Simulation summary

Q: What does PBEsol on HSE06 geometries give for a N_Ga center in wurtzite gallium nitride (charge -2, spin 1, about C1 symmetry, nucleus: Ga with 4 N at 1.93 to 1.96 Å, 5.55 Å from the atom with the most spin) (remark: the state is in doubt; the ground state is unsure; the isotropic part lacks core polarization)?
A: The gallium-69 contact hyperfine constant is 13.5 MHz and the b(⁶⁹Ga) (axial hf term, A∥ = a + 2b) is 0.70 MHz.